BiFO (R-3m), strained +3% in shear between [1-100] and [0001] / optB88-vdW / theoretical energy gap: 3.08 eV; vs experiment: unstrained BiFO (P4/nmm): band gap = 3.64 eV
Mn3NbTi2 (P4/mmm) / PET-OMat-S (machine-learned potential) / shear modulus (VRH average): 64.46 GPa / VRH-averaged elastic modulus E: 171.8 GPa / single-crystal elastic constant C11: 309.4 GPa / single-crystal elastic constant C12: 104.0 GPa / single-crystal elastic constant C13: 102.5 GPa / single-crystal elastic constant C33: 304.1 GPa
Pd7Sb (Fm-3m) / PET-OMat-S (machine-learned potential) / E_f: -0.24 eV per atom
Cd5OTe4 (I-4m2), -3.6% strain along [001], no Poisson relaxation / r2SCAN / hole eff. mass (directional harmonic avg.): 0.699 mₑ / energy difference ΔE with respect to the unstrained lattice: 7.081 meV per atom / σ_uniaxial (tensile > 0): -2.095 GPa
C4H10F4GeS2 (P21/c), at 6 GPa / MS0 / theoretical direct band gap: 5.268 eV
NbO5V (P4/nmm), +2% strain along [001], no Poisson relaxation / r2SCAN / hole eff. mass (directional harmonic avg.): 2.113 mₑ / energy difference ΔE with respect to the unstrained lattice: 1.189 meV per atom / σ_uniaxial (tensile > 0): 1.730 GPa
Ga2N5Y3 (C2/m) / GW (G0W0 from PBE) / theoretical energy gap: 1.87 eV
CeGa (Cmcm) / vdW-DF-cx / net spin moment: 0.47 Bohr magnetons per atom
GaInSSe (Pmn21), under biaxial strain of -1% in the (001) plane / GW (G0W0 from PBEsol) / theoretical energy gap: 2.14 eV
HfTaVN3 (P3m1) / PBEsol / atomic volume: 10.1 A^3/atom
CaH2 (Fm-3m), -0.5% biaxial strain in the (001) plane / r2SCAN0 / theoretical energy gap: 1.97 eV
MnWP2 (P63/mmc) / PBEsol+SOC / net spin moment: 0.38 Bohr magnetons per atom